1. gas-phase dissociative ionization e⁻ + SiH3(NHMe) → SiH3 + NHMe⁺ (rearranged) + 2 e⁻: PBE0-D3(BJ)//ωB97X-D3(BJ) (remark: not checked against measurements) thermodynamic threshold (T = 0 K) 9.97 eV
2. Si at the coincidence interface of Ru(0001) with Si-terminated 3C-SiC(111), 1 solute per 0.76 nm², 4:3 surface unit cell match, twist angle 30°, SiC strain 1.4% and 1.4%: DFT (PBEsol) (remark: the same calculation in r2SCAN missed its lab check; an idealized interface, with no sites tried inside the SiC; includes a transfer of charge that parted faces wouldn't have) Δ(2γ_int) per solute atom in the Rice-Wang model, solute on the SiC fracture surface (negative = embrittling) -0.35 eV